Computed values

Q: What does r2SCAN+SOC give for a (110)-oriented surface of Mg4Rh5Zn [P4/mmm] (8.7 Å slab)?
A: The D(E) averaged from about 0.2 eV below to about 0.2 eV above E_F is 0.689 states/eV per atom.

Q: What does OFR2 give for ScAu4 [I4/m]?
A: The D(E) averaged from about 0.2 eV below to about 0.2 eV above E_F is 0.286 states/eV per atom.

Task: estimate the r²SCAN result for a (100)-oriented surface of CaZrIr2Al [I-4m2] (6.3 Å slab) (remark: doubtful).
Answer: D(E) averaged from about 0.2 eV below to about 0.2 eV above E_F 0.531 states/eV per atom

Task: estimate the r2SCAN+SOC result for the (010) surface of IrSn4 [Ccce] (5.7 Å film) (remark: doubtful).
Answer: D(E) averaged from about 0.2 eV below to about 0.2 eV above E_F 0.573 states/eV per atom